Computed values

Q: What does r²SCAN give for Y2Mg3Ni2 intermetallic in Cmmm?
A: The mean Bader charge (Y) is 1.48 e, the mean Bader charge (Mg) is 0.14 e and the mean Bader charge (Ni) is -1.68 e.

Q: What does HSE06 give for the sodium thallium magnesium fluoride NaTlMg2F6 in P4/mmm?
A: The calculated least direct gap is 5.65 eV, the calculated band gap with spin-orbit coupling is 5.36 eV and the calculated least direct gap with spin-orbit coupling is 5.36 eV.